Calculated properties

| compound | symmetry | case | theory | remark | top optical phonon [cm⁻¹] | experiment |
|---|---|---|---|---|---|---|
| TiNbMo | Imma | - | DFT (PBEsol) | without LO-TO splitting | 356 | - |
| MoRuCu | I4mm | - | PET-MAD-S 1.6 (machine-learned potential) | without LO-TO splitting | 245 | - |
| BaSb$_2$Al$_2$O$_7$ | R32 | uniaxial strain ∥ [11$\bar{2}$0]: +2.4%, transverse dimensions constant | r2SCAN meta-GGA | without LO-TO splitting | 991 | - |
| ZnMg$_2$ | I4/mcm | - | PET-OMat-S (machine-learned potential) | without LO-TO splitting | 233 | - |
| La$_6$Cd$_3$In | Pmm2 | - | DFT (PBEsol) | without LO-TO splitting | 140 | - |
| Sr2LaTaO6 | R-3 | on the lattice of Ca2LaTaO6 | SevenNet-0 (machine-learned potential) | without LO-TO splitting | 795 | - |
| RhPdO$_2$ | R$\bar{3}$m | uniaxial strain ∥ [11$\bar{2}$0]: -2% | PET-OMat-S (machine-learned potential) | without LO-TO splitting | 639 | unstrained RhPdO2 (delafossite, R-3m): highest zone-centre phonon 664 cm⁻¹ (A1g, highest of Raman-active modes only, Raman scattering) |
| CdZn$_5$SSe$_5$ | Pm | fixed MgZn$_5$SSe$_5$ cell | r2SCAN meta-GGA | without LO-TO splitting | 306 | - |
| SiGe$_3$ | R3m | -3% biaxial strain parallel to (0001) | Tersoff (force field) | without LO-TO splitting | 464 | - |
| Mn$_2$CoIn | P4mm | - | HSE06 hybrid DFT | doubtful: it relaxed to a cell whose proportions differ from the given one's by over 8%; without LO-TO splitting | 234 | - |
| Y2CBr2 | R-3m | - | PET-OMat-S+D3(BJ) (machine-learned potential) | without LO-TO splitting | 494 | - |
| MgHgS2 | R3m | - | r2SCAN meta-GGA | without LO-TO splitting | 332 | - |
| Sn$_6$STe$_5$ | P$\bar{3}$m1 | fixed Pb$_6$STe$_5$ cell | DFT (PBEsol) | without LO-TO splitting | 166 | - |
| Pd6AgAu3Sb2 | Cm | - | PET-MAD-S 1.6 (machine-learned potential) | without LO-TO splitting | 171 | - |
| HfZrSe$_3$Te | P3m1 | - | r2SCAN+rVV10 | without LO-TO splitting | 255 | - |
| V$_2$Ag$_2$C | R$\bar{3}$m | - | DFT (PBEsol) | without LO-TO splitting | 740 | - |